FrPbSb (C2/m)
functional: r2SCAN
shortest interatomic distance: 3.032 angstrom

Pb₃SSeTe (C2/m)
functional: HSE06
shortest interatomic distance: 2.889 angstrom

MgAg₈Sn₂ (C2/m)
functional: r2SCAN
shortest interatomic distance: 2.863 angstrom

ScZr2Au6 (C2/m)
functional: r2SCAN
shortest interatomic distance: 2.868 angstrom

ordered LiTe₀.₅S₁.₅ (P2₁/c)
functional: PBEsol
shortest interatomic distance: 2.371 angstrom

MoIr4Cu3Al4 (C2)
functional: r2SCAN
shortest interatomic distance: 2.502 angstrom

Yb₂OS₂ (P2₁/c)
functional: r2SCAN
shortest interatomic distance: 2.191 angstrom

AgMnO4 (P21/c)
functional: r2SCAN
shortest interatomic distance: 1.594 angstrom

Pb₃Zn₂S₂Te₃ (Cm)
functional: HSE06
shortest interatomic distance: 2.269 angstrom

Pd₃PtGe₂ (C2/c)
functional: r2SCAN
shortest interatomic distance: 2.399 angstrom

Mg₃Pb₄Se₇ (C2/m)
functional: HSE06
shortest interatomic distance: 2.650 angstrom

Mg₂ZnTe₃ (Cc)
functional: HSE06
shortest interatomic distance: 2.672 angstrom

potassium tetrachloroaurate(III) (P2₁/c)
functional: r2SCAN
shortest interatomic distance: 2.301 angstrom

La₂PdAl₂ (C2/m)
functional: r2SCAN
shortest interatomic distance: 2.570 angstrom

HfZr₂Cr₂N₅ (C2/m)
functional: PBEsol
shortest interatomic distance: 2.080 angstrom

WIr3Co2 (C2/m)
functional: r2SCAN
shortest interatomic distance: 2.567 angstrom